Calculated properties

Cu₂MnZn [No. 123] by DFT-PBEsol => magnetic moment 0.00 μB per atom
CrFeP₂Sr [No. 119] by DFT-PBEsol => magnetic moment 0.47 μB per atom
CuSnU [No. 194], +2% biaxial strain in the (0001) plane by DFT-PBEsol => magnetic moment 0.86 μB per atom
inverse trirutile O₆V₂W by r2SCAN+D3(BJ) => magnetic moment 0.44 μB per atom
Mn₇Ni [No. 47], +4.5% biaxial strain in the (001) plane by DFT-r2SCAN (remark: doubtful) => magnetic moment 0.67 μB per atom
CuSiO3 [R3c] by DFT-PBEsol => magnetic moment 0.20 μB per atom
CrO₄S [No. 15] by DFT-PBEsol => magnetic moment 0.67 μB per atom
AlMn₅Si₂ [No. 139] by HISS => magnetic moment 2.03 μB per atom
CoHfIrSc [No. 216] by vdW-DF => magnetic moment 0.20 μB per atom
Cl₅MoORb₂ [No. 107], +2% biaxial strain in the (110) plane by DFT-HSE06 => magnetic moment 0.11 μB per atom
FeLa₂O₆Zn [No. 148] by DFT-r2SCAN => magnetic moment 0.40 μB per atom
Co4AlB [I422], spins 120° spiral by DFT (LDA) => magnetic moment 0.00 μB per atom